w-AlN, germanium substitutional on aluminum paired with a boron substitutional on aluminum, charge 0, spin 1/2, about C1 symmetry, nucleus: Al with 4 N at 1.88 to 1.89 Å, 3.18 Å from the atom with the most spin by DD-PBE0 on HSE06 geometries (remark: this charge is never the stable one; the isotropic part lacks core polarization) => isotropic ²⁷Al hyperfine coupling a 16.5 MHz, axial ²⁷Al hyperfine coupling b (A∥ = a + 2b) 1.37 MHz
alpha-Al2O3, zinc substitutional on aluminum paired with a gallium substitutional on aluminum, charge 0, spin 1/2, about C1 symmetry, nucleus: Al with 6 O at 1.83 to 1.98 Å, 1.88 Å from the atom with the most spin by r²SCAN on HSE06 geometries (remark: HSE06, which gave the structure, may spread the hole too far; the isotropic part lacks core polarization) => isotropic ²⁷Al hyperfine coupling a -17.1 MHz, axial ²⁷Al hyperfine coupling b (A∥ = a + 2b) 0.88 MHz